In the lab, Mg2TiO4 (Fd-3m) shows a density of 3.53 g/cm³ (spinel, X-ray density). DFT-r2SCAN gives normal spinel Mg2TiO4 in Fd-3m a hull distance of 0.0 meV atom⁻¹, a cohesive energy of 5.95 eV/atom and a ρ_calc of 3.62 g cm⁻³.
DFT-r2SCAN gives Ag₂MgSiS₄ in I-4 (remark: signs depend on the cell's orientation) a Pockels coefficient r41 of -1.74 pm/V, a Pockels coefficient r63 of -1.64 pm/V, a Pockels coefficient r51 of 0.19 pm/V and a Pockels coefficient r13 of 0.15 pm/V.
r2SCAN+U predicts that ZnVO₃ in Cmcm (at a temperature of 300 K) has a median phonon mean free path for heat conduction of 41 nm, a median group velocity v_g of the heat carriers of 3.8 km s⁻¹ and a τ_median of heat-conducting phonons of 10 ps.
HSE06+SOC gives Ba₂ZnSbP in P2₁/m an undoped electrical conductivity over relaxation time along the best-conducting direction at 600 K of 0.0023 ×10¹⁸ per Ω m s, an undoped electrical conductivity over relaxation time along the best-conducting direction at 900 K of 0.081 ×10¹⁸ per Ω m s, an undoped σ/τ along the second-best conducting axis at 600 K of 0.00067 ×10¹⁸ per Ω m s, an undoped σ/τ along the second-best conducting axis at 900 K of 0.023 ×10¹⁸ per Ω m s, a smallest principal value of intrinsic σ/τ at 600 K of 0.00042 ×10¹⁸ per Ω m s and a smallest principal value of intrinsic σ/τ at 900 K of 0.013 ×10¹⁸ per Ω m s.
DFT-r2SCAN gives Ca5Pt2 in C2/c (remark: without LO-TO splitting) a highest optical phonon frequency at Γ of 229 cm⁻¹.
DFT-r2SCAN predicts that ReTeS in F-43m (at a temperature of 600 K) has a 3rd-order/2nd-order force ratio in percent for thermal displacements with classical statistics of 18, a % of heat-carrying phonon scattering from 4ph processes of 4 and a percentage contribution of tunneling to thermal conductivity of 1.
r2SCAN+U gives MgMnO₃ in R-3 (at a temperature of 300 K) a phonon frequency below which 50% of the heat is carried of 107 cm⁻¹ and a phonon frequency below which 90% of the heat is carried of 277 cm⁻¹.
HSE06+SOC predicts that n-type carriers in Ba₄Nb₂TeO₁₂ in R3m has a thermopower S with 1e+18 carriers/cm³ at 900 K of -787 μV/K, a thermopower S with 1e+19 carriers/cm³ at 900 K of -588 μV/K, a thermopower S with 1e+20 carriers/cm³ at 900 K of -391 μV/K and a thermopower S with 1e+21 carriers/cm³ at 900 K of -199 μV/K.
DFT-r2SCAN gives AgSbTeO6 in P-31c (at 300 K) a median speed of the phonons responsible for heat conduction along the easiest heat-flow direction of 2.0 km s⁻¹ and a median lifetime of heat-carrying phonons along the direction of highest thermal conductivity of 3.2 ps.
r2SCAN+SOC predicts that n-type carriers in sodium cuprate(III) (NaCuO₂) in C2/m (remark: The undoped crystal's own electrons and holes change the coefficient by 10 μV/K or more up to 10¹⁸ per cm³ at 600 K and up to 10¹⁹ at 900 K, and the second set's often at heavier doping and lower temperature too. Those values hang on the gap, and on giving electrons and holes the same relaxation time. r2SCAN usually makes a gap too narrow. HSE06 gives these bands a gap of 2.52 eV) has a largest ratio of power factor to scattering time at 300 K of 15 ×10¹⁰ W/(m K² s), a largest ratio of power factor to scattering time at 600 K of 46 ×10¹⁰ W/(m K² s) and a largest ratio of power factor to scattering time at 900 K of 73 ×10¹⁰ W/(m K² s).
DFT-r2SCAN predicts that Ca₂Pt₃O₈ in C2/m (at a temperature of 300 K) has an a-axis lattice thermal conductivity of 11 W/m-K, a LTC along the b-axis of 22 W/m-K and a κ_ph ∥ c of 23 W/m-K.
DFT-r2SCAN gives LiGdCr₂O₈ in I-4m2 (remark: has imaginary modes; without LO-TO splitting) a highest optical phonon frequency at Γ of 968 cm⁻¹.